Computed values

## cubic DyAl₃ (space group Pm3̄m)
r²SCAN results
formation energy from the elements: -0.4 eV per atom

## monoclinic Ba₃Sc₂Bi₄ (space group C2/m)
PBEsol results
formation energy from the elements: -0.8 eV per atom

## Ba2Pt5Au5 (space group Pmmm)
PBEsol results
formation energy from the elements: -0.5 eV per atom

## orthorhombic ordered Cs₂CaCl₂I₁.₅Br₀.₅ (space group Amm2)
PET-OMAD-S (machine-learned potential) results
formation energy from the elements: -2.1 eV per atom

## tetragonal MoNi₈ (space group I4/mmm)
r²SCAN-L results
remark: doubtful: it includes the strain energy of another functional's geometry
formation energy from the elements: 0.0 eV per atom

## rhombohedral PtAgCu₅Al (space group R3m)
vdW-DF-C09 results
remark: doubtful: it includes the strain energy of another functional's geometry
formation energy from the elements: -0.1 eV per atom

## hexagonal Ta₃W₃Si₂Ge (space group P6̄2m)
PBEsol results
formation energy from the elements: -0.3 eV per atom

## orthorhombic ordered TaNiGe₀.₅Si₀.₅ (space group Pmc2₁)
PBEsol results
formation energy from the elements: -0.6 eV per atom

## TaMn4Al3 (space group P4/mmm)
HSE06 results
remark: doubtful: it includes the strain energy of another functional's geometry
formation energy from the elements: 0.0 eV per atom

## Zr3NbS8 (space group R-3m), sheet, 1 layer
HSE06 results
remark: doubtful: it includes the strain energy of another functional's geometry
formation energy from the elements: -1.5 eV per atom

## monoclinic Ni₃AgSn₃ (space group Cm)
PBEsol results
formation energy from the elements: -0.1 eV per atom

## SrCoNi2 (space group R-3m)
mBEEF results
remark: doubtful: it includes the strain energy of another functional's geometry
formation energy from the elements: 0.0 eV per atom

## rhombohedral As₃Se₂SCl₃ (space group R3)
rVV10 results
formation energy from the elements: -0.5 eV per atom

## orthorhombic ordered InP₀.₂As₀.₂Sb₀.₆ (space group Imm2)
PBEsol results
formation energy from the elements: -0.1 eV per atom

## tetragonal Ag₆SiSO₈ (space group I4₁/amd)
r²SCAN+D3(BJ) results
formation energy from the elements: -1.1 eV per atom

## monoclinic CoVO₄ (space group C2/m)
BEEF-vdW results
remark: doubtful: it includes the strain energy of another functional's geometry
formation energy from the elements: -1.7 eV per atom

## Y2RhZn6 (space group P-3m1)
LDA results
remark: doubtful: it includes the strain energy of another functional's geometry
formation energy from the elements: -0.4 eV per atom

## cubic Rh₂NiGe (space group Fm3̄m)
HSE06 results
remark: doubtful: it includes the strain energy of another functional's geometry
formation energy from the elements: -0.5 eV per atom

## tetragonal MoCu (space group P4/mmm)
r²SCAN+rVV10 results
remark: doubtful: it includes the strain energy of another functional's geometry
formation energy from the elements: 0.3 eV per atom

## orthorhombic ordered Cd₀.₂₅Hg₀.₇₅S₀.₅Se₀.₅ (space group Amm2)
r²SCAN results
formation energy from the elements: -0.3 eV per atom

## tetragonal Ni₈P (space group I4/mmm)
HSE06 results
remark: doubtful: it includes the strain energy of another functional's geometry
formation energy from the elements: -0.1 eV per atom

## cubic Mn₃CoSe₄ (space group P4̄3m)
PBEsol results
remark: not the ground state; doubtful
formation energy from the elements: -0.2 eV per atom

## tetragonal LaCoIrGe₂ (space group I4̄m2)
r²SCAN+rVV10 results
formation energy from the elements: -0.7 eV per atom

## FeCr2Se4 (space group C2/m)
HSE06 results
remark: doubtful: it includes the strain energy of another functional's geometry
formation energy from the elements: -0.8 eV per atom

## rhombohedral In₆Al₇ (space group R3̄m)
HSE06 results
remark: doubtful: it includes the strain energy of another functional's geometry
formation energy from the elements: 0.1 eV per atom

## Sr2PbS3 (space group C2/c)
BLYP results
remark: doubtful: it includes the strain energy of another functional's geometry
formation energy from the elements: -1.9 eV per atom

## Au3SnBiSb (space group Cmcm)
AM05 results
remark: doubtful: it includes the strain energy of another functional's geometry
formation energy from the elements: -0.1 eV per atom

## tetragonal RhPt₄Al₅ (space group P4/m)
r²SCAN-L results
remark: doubtful: it includes the strain energy of another functional's geometry
formation energy from the elements: -0.9 eV per atom

## FeIr4Rh3 (space group C2/m)
PET-OMat-S (machine-learned potential) results
formation energy from the elements: 0.0 eV per atom

## orthorhombic ordered Hf₀.₅Zr₀.₅Se₅ (space group Amm2)
optB88-vdW results
formation energy from the elements: -0.7 eV per atom

## tetragonal ordered Hf₀.₅Zr₀.₅Si₀.₅Ge₀.₅O₄ (space group I4̄m2)
SOGGA results
formation energy from the elements: -2.9 eV per atom

## triclinic Ag₃AuAl₄S₂Te₆ (space group P1)
PET-OMAD-S+D3(BJ) (machine-learned potential) results
formation energy from the elements: -0.3 eV per atom